First-principles data

1. La1 O6 Sc1 Te1 [P-31c], holes: HSE06+SOC Seebeck coefficient at 600 K (doping 1e+18 per cm³) 799 μV/K, Seebeck coefficient at 600 K (doping 1e+19 per cm³) 601 μV/K, Seebeck coefficient at 600 K (doping 1e+20 per cm³) 403 μV/K, Seebeck coefficient at 600 K (doping 1e+21 per cm³) 211 μV/K
2. Cu2 Li1 P2 [I4/mmm]: DFT-r2SCAN highest phonon energy 65 meV
3. YN [P63/mmc]: DFT-r2SCAN energy above hull 105 meV/atom, cohesive energy 6.31 eV/atom, density 4.98 g/cm³ [measured: YN (Fm-3m): cohesive energy 1197 kJ/mol (heats of formation), density 5.89 g/cm³ (X-ray density)]
4. Ba1 O5 Ti2 [Pnma], holes: r2SCAN+SOC (remark: The holes are so heavy that they may hop rather than move in bands, which the calculation assumes) Seebeck coefficient at 300 K (doping 1e+18 per cm³) 772 μV/K, Seebeck coefficient at 300 K (doping 1e+19 per cm³) 573 μV/K, Seebeck coefficient at 300 K (doping 1e+20 per cm³) 375 μV/K, Seebeck coefficient at 300 K (doping 1e+21 per cm³) 174 μV/K